Simulation summary

formula	symmetry	case	functional	remark	result
L12 PtFe3	Pm-3m	(111) surface, 8.6 Å film	GGA-PBEsol	doubtful	electronic density of states near the Fermi level (within about 0.2 eV) 1.199 states/eV per atom
CsK3Cl4	Pm-3m	-	HSE	-	calculated E_gap 5.9 eV
diamond cubic Si	Fd-3m	Sb substituting for Si, 1 in 54	DFT-LDA	doubtful: it includes the strain energy of another functional's geometry	energy of substitution 0.9 eV
(010) ordered Ga0.5Al0.5P surface	Pmc21	13.4 Å film	PBE+D3	-	EA 4.0 eV